Calculations on the Σ51 (117)[1-10] symmetric tilt grain boundary in fcc Ag with GGA-PBEsol (remark: not checked against measurements; the cut leaves faces that lie above the crystal's plain ones) yield a work of separation of 1.97 J/m2.

Calculations on a Σ19 [1-10] symmetric tilt boundary on (116) planes in face-centered cubic Ir with RPBE (remark: not checked against measurements; the cut leaves faces that lie above the crystal's plain ones; may depend on the cell's size) yield a work of separation of 4.14 J/m2.

Calculations on the Σ9 (114)[1-10] symmetric tilt grain boundary in bcc W with r²SCAN (remark: not checked against measurements) yield a work of separation of 5.47 J/m2.

Calculations on the (311) twin boundary of MnP-structured NiSi with GGA-PBEsol (remark: not checked against measurements; the cut leaves faces that lie above the crystal's plain ones) yield a work of separation of 3.56 J/m2.

Calculations on the (201) symmetric tilt grain boundary with tilt axis [010] in C11b MoSi₂ with GGA-PBEsol (remark: not checked against measurements) yield a work of separation of 3.69 J/m2.

With r²SCAN, we obtain for the fcc Al Σ59(553)/[1-10] symmetric tilt boundary (remark: not checked against measurements) a work of separation of 1.49 J/m2.

With r²SCAN, we obtain for the bcc Mo(110) / 7.1 Cl atoms per nm² / bcc Mo(110) junction (listed from the bottom up, close-packed rows parallel) (remark: this method missed its lab check; an idealized interface) a separation energy per unit area at the weakest plane of 1.37 J/m2.

Calculations on the Σ77 (645)[11-2] symmetric tilt grain boundary in diamond-cubic Si with r²SCAN (remark: not checked against measurements; may depend on the cell's size) yield a work of separation of 2.35 J/m2.

With RPBE, we obtain for the [001] symmetric tilt GB Σ13(510) of fcc-Cu (remark: not checked against measurements) a work of separation of 1.92 J/m2.

Calculations on fcc Au Σ3 (112)[1-10] symmetric tilt grain boundary with r²SCAN (remark: not checked against measurements) yield a work of separation of 1.80 J/m2.

With GGA-PBEsol, we obtain for the hcp Ru(0001)/15.8 O atoms per nm²/hcp Ru(0001) junction (stack given from the bottom upwards, close-packed rows aligned) (remark: the same calculation in r2SCAN missed its lab check; an idealized interface) a separation energy per unit area at the weakest plane of 1.01 J/m2.

Calculations on the (101)[010] symmetric tilt grain boundary in rutile TiO2 with r²SCAN (remark: not checked against measurements; may depend on the cell's size; a lower structure may exist) yield a work of separation of 2.47 J/m2.

Calculations on the symmetric Σ57 (774) tilt boundary about [1-10] in bcc-Nb with r²SCAN (remark: not checked against measurements; the work of separation may be too high) yield a work of separation of 3.73 J/m2.

With r²SCAN, we obtain for the Σ37 (43-70) twin boundary in WC-type TaN (remark: not checked against measurements) a work of separation of 4.49 J/m2.

With r²SCAN, we obtain for the Σ13 (320)[001] symmetric tilt grain boundary in rutile SnO2 (remark: not checked against measurements; may depend on the cell's size) a work of separation of 1.31 J/m2.

Calculations on the Σ5 (110)/(7-10)[001] asymmetric tilt grain boundary in fcc Rh with r²SCAN (remark: not checked against measurements) yield a work of separation of 3.96 J/m2.